When N$_4$Nb$_3$Ru (P$\bar{3}$m1) is calculated with DFT-PBEsol, the lowest optical phonon frequency at Γ (imaginary shown as negative) is 116.9 cm^-1, the phonon contribution to the basal-plane electrical resistivity at room temperature is 56.20 micro-ohm cm, the c-axis resistivity due to electron-phonon scattering at room temperature is 223.9 micro-ohm cm, the electron-phonon coupling parameter is 1.098 and the mean free path l$_e$ of conduction electrons at room temperature is 2.134 nm.
We ran DFT-r2SCAN on fluorite-type nickel disilicide (-1.5% biaxial strain in the (110) plane) and found that its lowest optical phonon frequency at Γ (imaginary shown as negative) is 315.3 cm^-1, its electron-phonon coupling parameter is 0.269 and its mean free path l$_e$ of conduction electrons at room temperature is 14.30 nm.